LAK on r2SCAN geometries run on amorphous oxide with a metal composition of In:Ga:Zn = 1:3:6, Zn atom (bonded to 4 O; 3.59 Å from the defect) at an O vacancy holding one H (charge -1; as H on metal; the missing O was bonded to 2 Ga and 2 Zn; nearest metals Zn at 1.8 Å, Zn at 2.2 Å, Ga at 2.7 Å, Ga at 3.1 Å and Ga at 3.4 Å) (remark: such values missed their lab check; a learned potential made the glass; it may ionize in a larger cell; metals trap two of the electrons, and in HSE06 such forms are almost never as stable as charge +1) finished: quadrupole coupling C_Q of ⁶⁷Zn = -15.0 MHz
RPBE run on a single Bi adatom at a close-packed step of Pt(100) (remark: the same calculation in r2SCAN+rVV10 missed its lab check on metal adatoms) finished: adsorption energy at the step's foot, from the free atom (negative if bound) = -4.360 eV